DFT-r2SCAN gives HfRh2Pt (space group P4/mmm) (remark: metallic, and in good metals electrons carry most of the heat) a bulk over shear modulus of 1.82, a longitudinal sound speed of 5.21 km/s, a transverse sound speed of 2.94 km/s, a mean sound speed of 3.27 km/s, a Debye temperature of 392 K and a minimum lattice thermal conductivity of 1.0 W/(m K). DFT-r2SCAN gives orthorhombic Bi2O3 (space group Pbcn, no. 60) a bulk over shear modulus of 1.36, a longitudinal sound speed of 2.67 km/s, a transverse sound speed of 1.63 km/s, a mean sound speed of 1.80 km/s, a Debye temperature of 205 K and a minimum lattice thermal conductivity of 0.49 W/(m K). In the lab, Bi2O3 (α, P21/c) shows a Debye temperature of 316 K. DFT-r2SCAN predicts that ScTiFeSi2 (space group C2/m) (remark: metallic, and in good metals electrons carry most of the heat) has a bulk over shear modulus of 1.34, a longitudinal sound speed of 7.38 km/s, a transverse sound speed of 4.51 km/s, a mean sound speed of 4.98 km/s, a Debye temperature of 600 K and a minimum lattice thermal conductivity of 1.5 W/(m K). DFT-r2SCAN gives Zr2ON2 (space group P1) a bulk over shear modulus of 2.13, a longitudinal sound speed of 7.73 km/s, a transverse sound speed of 4.15 km/s, a mean sound speed of 4.64 km/s, a Debye temperature of 586 K and a minimum lattice thermal conductivity of 1.6 W/(m K). DFT-r2SCAN gives tetragonal V4Pd5 (space group I4/mmm, no. 139) (remark: metallic, and in good metals electrons carry most of the heat) a bulk over shear modulus of 2.43, a longitudinal sound speed of 5.21 km/s, a transverse sound speed of 2.69 km/s, a mean sound speed of 3.01 km/s, a Debye temperature of 368 K and a minimum lattice thermal conductivity of 0.99 W/(m K). DFT-r2SCAN gives hexagonal Zr3RhPt2Al3 (space group P-62m, no. 189) (remark: metallic, and in good metals electrons carry most of the heat) a bulk over shear modulus of 2.99, a longitudinal sound speed of 5.17 km/s, a transverse sound speed of 2.49 km/s, a mean sound speed of 2.80 km/s, a Debye temperature of 320 K and a minimum lattice thermal conductivity of 0.83 W/(m K). DFT-r2SCAN gives orthorhombic TiTa2Si (space group Cmcm, no. 63) (remark: metallic, and in good metals electrons carry most of the heat) a bulk over shear modulus of 2.65, a longitudinal sound speed of 5.00 km/s, a transverse sound speed of 2.51 km/s, a mean sound speed of 2.81 km/s, a Debye temperature of 327 K and a minimum lattice thermal conductivity of 0.85 W/(m K). DFT-r2SCAN predicts that tetragonal BaMg2InGe (space group I4mm, no. 107) (remark: metallic, and in good metals electrons carry most of the heat) has a bulk over shear modulus of 1.29, a longitudinal sound speed of 4.35 km/s, a transverse sound speed of 2.69 km/s, a mean sound speed of 2.96 km/s, a Debye temperature of 293 K and a minimum lattice thermal conductivity of 0.60 W/(m K). r2SCAN+rVV10 predicts that monoclinic C6H14N4O2 (space group C2/c, no. 15) has a bulk over shear modulus of 1.83, a longitudinal sound speed of 5.33 km/s, a transverse sound speed of 3.00 km/s, a mean sound speed of 3.34 km/s, a Debye temperature of 505 K and a minimum lattice thermal conductivity of 1.6 W/(m K). r2SCAN+U predicts that Ca4Mn3O3(BO3)3(CO3) (space group P63) has a bulk over shear modulus of 1.78, a longitudinal sound speed of 7.51 km/s, a transverse sound speed of 4.25 km/s, a mean sound speed of 4.73 km/s, a Debye temperature of 632 K and a minimum lattice thermal conductivity of 1.8 W/(m K). r2SCAN+rVV10 predicts that monoclinic Ag2Al2Te3Se (space group C2, no. 5) has a bulk over shear modulus of 3.09, a longitudinal sound speed of 3.75 km/s, a transverse sound speed of 1.78 km/s, a mean sound speed of 2.01 km/s, a Debye temperature of 195 K and a minimum lattice thermal conductivity of 0.43 W/(m K). DFT-r2SCAN predicts that tetragonal CuAg4Au4 (space group I4/mmm, no. 139) (remark: metallic, and in good metals electrons carry most of the heat) has a bulk over shear modulus of 4.51, a longitudinal sound speed of 3.45 km/s, a transverse sound speed of 1.43 km/s, a mean sound speed of 1.62 km/s, a Debye temperature of 188 K and a minimum lattice thermal conductivity of 0.54 W/(m K). DFT-r2SCAN predicts that tetragonal Hf4ZrCo5 (space group P4/mmm, no. 123) (remark: metallic, and in good metals electrons carry most of the heat) has a bulk over shear modulus of 1.81, a longitudinal sound speed of 4.74 km/s, a transverse sound speed of 2.67 km/s, a mean sound speed of 2.97 km/s, a Debye temperature of 351 K and a minimum lattice thermal conductivity of 0.88 W/(m K). DFT-r2SCAN gives orthorhombic CaAg2Sn (space group Pmmn, no. 59) (remark: metallic, and in good metals electrons carry most of the heat) a bulk over shear modulus of 2.20, a longitudinal sound speed of 3.01 km/s, a transverse sound speed of 1.60 km/s, a mean sound speed of 1.79 km/s, a Debye temperature of 188 K and a minimum lattice thermal conductivity of 0.43 W/(m K). r2SCAN+rVV10 gives monoclinic C10H8Ag3ClN2O4S2 (space group C2/c, no. 15) a bulk over shear modulus of 3.95, a longitudinal sound speed of 3.15 km/s, a transverse sound speed of 1.37 km/s, a mean sound speed of 1.55 km/s, a Debye temperature of 203 K and a minimum lattice thermal conductivity of 0.63 W/(m K). r2SCAN+rVV10 predicts that monoclinic Ca6As3P (space group P2_1/c, no. 14) has a bulk over shear modulus of 2.81, a longitudinal sound speed of 4.68 km/s, a transverse sound speed of 2.30 km/s, a mean sound speed of 2.58 km/s, a Debye temperature of 251 K and a minimum lattice thermal conductivity of 0.55 W/(m K). DFT-r2SCAN predicts that rhombohedral Ba2Pd6AuBi (space group R-3, no. 148) (remark: metallic, and in good metals electrons carry most of the heat) has a bulk over shear modulus of 4.60, a longitudinal sound speed of 3.38 km/s, a transverse sound speed of 1.39 km/s, a mean sound speed of 1.57 km/s, a Debye temperature of 164 K and a minimum lattice thermal conductivity of 0.42 W/(m K). DFT-r2SCAN gives orthorhombic LaBi2TaO7 (space group Imma, no. 74) a bulk over shear modulus of 2.12, a longitudinal sound speed of 5.26 km/s, a transverse sound speed of 2.83 km/s, a mean sound speed of 3.16 km/s, a Debye temperature of 382 K and a minimum lattice thermal conductivity of 1.0 W/(m K). r2SCAN+U predicts that stibivanite-2O (VSb2O5) has a bulk over shear modulus of 1.08, a longitudinal sound speed of 3.40 km/s, a transverse sound speed of 2.19 km/s, a mean sound speed of 2.40 km/s, a Debye temperature of 290 K and a minimum lattice thermal conductivity of 0.71 W/(m K). DFT-r2SCAN predicts that orthorhombic Bi3NF6 (space group Pbcm, no. 57) has a bulk over shear modulus of 2.04, a longitudinal sound speed of 3.63 km/s, a transverse sound speed of 1.97 km/s, a mean sound speed of 2.20 km/s, a Debye temperature of 264 K and a minimum lattice thermal conductivity of 0.68 W/(m K). DFT-r2SCAN predicts that orthorhombic Zn2SiO5 (space group Imm2, no. 44) has a bulk over shear modulus of 3.14, a longitudinal sound speed of 6.24 km/s, a transverse sound speed of 2.95 km/s, a mean sound speed of 3.32 km/s, a Debye temperature of 414 K and a minimum lattice thermal conductivity of 1.2 W/(m K). DFT-r2SCAN gives CaMgAu2Zn2 (space group P-3m1) (remark: metallic, and in good metals electrons carry most of the heat) a bulk over shear modulus of 2.35, a longitudinal sound speed of 3.59 km/s, a transverse sound speed of 1.87 km/s, a mean sound speed of 2.09 km/s, a Debye temperature of 231 K and a minimum lattice thermal conductivity of 0.56 W/(m K). DFT-r2SCAN gives orthorhombic Zr5In (space group Cmmm, no. 65) (remark: metallic, and in good metals electrons carry most of the heat) a bulk over shear modulus of 2.68, a longitudinal sound speed of 4.55 km/s, a transverse sound speed of 2.27 km/s, a mean sound speed of 2.55 km/s, a Debye temperature of 268 K and a minimum lattice thermal conductivity of 0.63 W/(m K). DFT-r2SCAN gives orthorhombic Pt6Cu5As (space group Immm, no. 71) (remark: metallic, and in good metals electrons carry most of the heat) a bulk over shear modulus of 3.44, a longitudinal sound speed of 4.28 km/s, a transverse sound speed of 1.96 km/s, a mean sound speed of 2.21 km/s, a Debye temperature of 274 K and a minimum lattice thermal conductivity of 0.79 W/(m K).